DFT results

When AlIr2Co2Hf2Mg [P-4m2, tetragonal] is calculated with DFT (r2SCAN), the bulk modulus B_0 is 177 GPa.
When NH7F4 [R3c, rhombohedral] is calculated with r2SCAN+rVV10 shifted to the HSE06 gap, the direct absorption edge (α = 1 μm⁻¹) is 9.99 eV, the calculated absorption edge offset above E_g is 0.15 eV, the direct absorption edge (α = 10 μm⁻¹) is 10.56 eV, the direct optical absorption coefficient α at λ = 589 nm is 0.00 per μm and the ideal solar cell efficiency for a 0.5 μm thick absorber with direct absorption only is 0.0 %.
We ran r2SCAN+U on Cr2Mn3Ca2Ba7O20 [C2/m, monoclinic] and found that its m*_DOS (electrons) is 6.9 m0, its effective density of states for electrons at T = 300 K is 4.6e+20 cm^-3, its ΔE to next CB (same spin) is 0.04 eV, its m_h is 14 m0, its valence-band density-of-states effective mass is 7.9 m0 and its effective density of states at the valence band edge at 300 K is 5.5e+20 cm^-3.
When Mg6RhSb2 [P-62m] is calculated with DFT (r2SCAN), the first-neighbor distance r(Mg–Rh) is 2.71 Å and the first-neighbor distance r(Mg–Sb) is 2.88 Å.
When Ba4GeSiS8 [Pmc21, orthorhombic] is calculated with r2SCAN+rVV10, the E(VB) − E(VB−1) is 0.00 eV.
When Pt6AgIn8 [R-3] is calculated with DFT (r2SCAN), the ε″ (interband, 0.5 eV) is 46, the ε″ (interband, 0.75 eV) is 27, the ε″ (interband, 1 eV) is 19, the ε″ (interband, 1.25 eV) is 15, the ε″ (interband, 1.5 eV) is 13 and the ε″ (interband, 2 eV) is 22.
We ran DFT (r2SCAN) on TiPt3 [P63/mmc] and found that its unscreened intraband plasma energy is 1.86 eV, its solar absorptance of an opaque sample is 39 %, its visible light transmission (VLT) through a 10 nm film is 10 %, its width of the hyperbolic frequency range is 0.00 eV and its average imaginary part of the interband relative permittivity (800–2500 nm) is 38.
When Bi3OTe3 [P63/m, hexagonal] is calculated with r2SCAN+rVV10, the unscreened intraband plasma energy is 4.23 eV, the smallest principal value of unscreened ħω_p is 0.69 eV, the first (lowest) plasmon energy is 5.77 eV, the solar absorptance of an opaque sample is 42 %, the visible light transmission (VLT) through a 10 nm film is 22 % and the width of the hyperbolic frequency range is 1.50 eV.